Relaxed structures from a DFT study of C on O's site next to F on O's site in Al2O3 (R-3c)

They can include metastable forms, forms that only their symmetry keeps from distorting, and reference structures, such as a clean host or a free molecule. Many lattices were held, and may come from another functional. Learned potentials proposed many of the starting structures, and made any amorphous part.

A supercell with the defect (76 Al, 1 C, 1 F and 112 O atoms, charge -3), relaxed in r2SCAN:
190
Lattice="4.7596 10.9917 -4.3321 7.1393 -9.6178 -4.3321 -11.8989 -1.374 -4.3321" pbc="T T T"
Al -0.012 -0.008 -11.093
Al 0.01 -2.755 -10.598
Al -2.396 1.366 -10.579
Al 2.384 1.373 -10.587
O -3.153 -0.153 -10.032
O -0.915 -4.134 -9.761
O -3.096 -2.893 -9.762
O 1.663 -2.866 -9.751
O -0.684 -1.285 -9.781
O 4.035 -1.265 -9.756
O 1.492 -0.015 -9.754
O -0.702 1.259 -9.768
O -3.117 2.902 -9.775
O -3.107 5.399 -9.753
O -3.122 -5.393 -9.745
O 6.204 0.001 -9.747
O 4.023 1.263 -9.74
O 1.654 2.86 -9.749
O -0.909 4.122 -9.746
Al -4.768 -5.496 -8.906
Al -0.003 -5.501 -8.908
Al 2.415 -1.395 -8.898
Al 7.143 -1.368 -8.913
Al -2.406 -1.34 -8.94
Al 0.01 2.74 -8.907
Al 4.763 2.741 -8.885
Al -2.379 6.86 -8.904
Al -4.859 2.651 -8.796
Al 0.081 -0.037 -8.463
Al -4.767 -8.244 -8.433
Al -2.384 -4.119 -8.429
Al 2.384 -4.131 -8.423
Al 4.79 0.008 -8.401
Al 9.498 0.015 -8.42
Al -2.397 4.09 -8.428
Al 2.397 4.123 -8.423
Al -4.755 8.239 -8.427
F -3.094 1.177 -8.211
O 10.312 1.498 -7.676
O -3.833 -9.618 -7.585
O -1.669 -8.354 -7.56
O -6.4 -8.346 -7.586
O -4.034 -6.763 -7.582
O -6.225 -5.498 -7.584
O -1.47 -5.494 -7.574
O -4.04 -4.246 -7.587
O 0.731 -4.232 -7.583
O 5.5 -4.235 -7.582
O -1.64 -2.685 -7.575
O 7.868 -2.653 -7.589
O -6.402 -2.64 -7.578
O 3.133 -2.65 -7.58
O -3.834 -1.409 -7.648
O 0.99 -1.401 -7.589
O 5.67 -1.421 -7.631
O 10.439 -1.366 -7.595
O -1.433 -0.249 -7.585
O 3.139 -0.117 -7.571
O 7.846 -0.148 -7.639
O 0.786 1.484 -7.606
O 5.488 1.497 -7.587
O 3.306 2.748 -7.58
O 8.075 2.75 -7.596
O -6.395 2.848 -7.572
O -1.367 2.782 -7.562
O -4.032 4.029 -7.594
O 0.769 4.032 -7.575
O 5.467 4.04 -7.609
O -6.416 5.634 -7.585
O -1.653 5.595 -7.583
O 3.112 5.62 -7.589
O -3.84 6.866 -7.581
O 0.919 6.868 -7.586
O -6.398 8.137 -7.6
O -1.656 8.119 -7.577
O -4.034 9.723 -7.575
O 0.704 -6.743 -7.549
O 3.293 -5.474 -7.547
O -6.381 -0.111 -7.457
Al -4.483 0.325 -7.251
Al -4.75 -2.74 -6.758
Al 0.01 -2.741 -6.75
Al -7.15 -6.878 -6.732
Al -2.389 -6.864 -6.733
Al 2.366 -6.851 -6.708
Al 4.774 -2.749 -6.733
Al 9.511 -2.735 -6.738
Al -2.11 1.276 -6.731
Al -7.145 1.426 -6.715
Al 2.411 1.366 -6.729
Al -4.76 5.476 -6.739
Al 0.001 5.506 -6.743
Al 4.764 5.498 -6.736
Al -2.383 9.609 -6.724
Al 7.15 1.356 -6.57
Al -4.768 -5.496 -6.26
Al -0.004 -5.495 -6.254
Al 4.755 -5.507 -6.258
Al 7.144 -1.373 -6.282
Al -9.542 2.751 -6.258
Al 0.066 2.794 -6.26
Al 4.786 2.759 -6.254
Al -2.378 6.867 -6.263
Al 2.377 6.882 -6.269
Al 2.371 -9.604 -6.233
Al -7.164 -1.361 -6.236
Al -2.361 -1.392 -6.243
Al 2.411 -1.381 -6.243
Al -4.719 2.702 -6.225
Al 7.134 6.852 -6.239
C -3.239 0.18 -5.608
O 6.367 0.035 -5.54
O 6.399 2.703 -5.499
O 4.032 -9.728 -5.424
O 1.637 -8.124 -5.393
O 6.408 -8.121 -5.434
O -0.929 -6.872 -5.41
O 3.836 -6.857 -5.397
O -3.111 -5.615 -5.418
O 1.646 -5.6 -5.407
O 6.407 -5.605 -5.417
O -5.499 -4.03 -5.415
O -0.72 -4.022 -5.408
O 4.039 -4.014 -5.409
O -8.073 -2.754 -5.406
O -3.316 -2.805 -5.426
O 1.485 -2.762 -5.415
O 6.223 -2.763 -5.427
O -10.259 -1.488 -5.413
O -5.542 -1.529 -5.382
O -0.673 -1.519 -5.405
O 4.048 -1.483 -5.401
O -7.914 0.111 -5.383
O 1.676 0.108 -5.411
O -10.456 1.374 -5.412
O -0.794 1.419 -5.422
O 3.867 1.385 -5.386
O 1.69 2.644 -5.416
O -7.931 2.655 -5.384
O -3.081 2.77 -5.389
O -5.486 4.232 -5.407
O -0.694 4.259 -5.41
O 4.001 4.255 -5.447
O -3.293 5.52 -5.403
O 1.468 5.505 -5.421
O 6.194 5.506 -5.404
O -0.721 6.762 -5.432
O 4.02 6.783 -5.422
O 1.654 8.351 -5.431
O 6.408 8.355 -5.419
O 3.838 9.615 -5.443
O -5.802 1.423 -5.303
Al 4.755 -8.246 -4.565
Al -2.379 -4.128 -4.58
Al 2.39 -4.128 -4.563
Al -9.541 -0.003 -4.569
Al 0.002 0.006 -4.574
Al 4.9 0.052 -4.56
Al 2.391 4.128 -4.571
Al -2.354 4.152 -4.558
Al 4.754 8.269 -4.579
Al -4.776 0.005 -4.525
Al -2.49 1.367 -4.181
Al 2.38 -6.888 -4.061
Al -4.761 -2.746 -4.105
Al 0.008 -2.746 -4.1
Al 4.759 -2.729 -4.097
Al -7.172 1.374 -4.059
Al 2.412 1.363 -4.084
Al 0.013 5.499 -4.099
Al 4.718 5.546 -4.109
O -1.655 -2.854 -3.264
O -1.451 0.013 -3.266
O -1.662 2.855 -3.251
O 0.913 4.113 -3.253
O 3.063 5.409 -3.265
O 3.1 -5.376 -3.25
O 0.92 -4.113 -3.244
O 3.112 -2.859 -3.245
O -4.061 -1.281 -3.209
O 0.741 -1.264 -3.25
O -6.244 -0.006 -3.216
O 3.314 0.001 -3.229
O -4.07 1.289 -3.17
O 0.751 1.26 -3.245
O 3.097 2.865 -3.237
Al -2.386 -1.356 -2.428
Al 2.384 -1.376 -2.409
Al -0.02 2.735 -2.424
Al -0.009 0.004 -1.939
